LAK on r2SCAN geometries predicts that an In atom (neighbours O at 2.11, 2.12, 2.14, 2.19, 2.23 and 2.52 Å; nearest metal Zn at 3.21 Å; 2.56 Å from the defect) at interstitial H (charge 0; as H on metal; nearest metals Zn at 1.8 Å, Zn at 2.1 Å, In at 2.6 Å, Zn at 2.8 Å and In at 3.1 Å) in amorphous InGaZnO4 quenched at 3 K/ps (remark: a learned potential made the glass; the structure isn't a minimum in HSE06; this form is never the stable one in HSE06) has a local s spin magnetization inside the PAW sphere of -0.003 electrons, a p contribution to the atom's net spin in its projector augmented-wave (PAW) sphere of -0.004 electrons and a spin-up minus spin-down d occupation in the atom's PAW sphere of -0.001 electrons.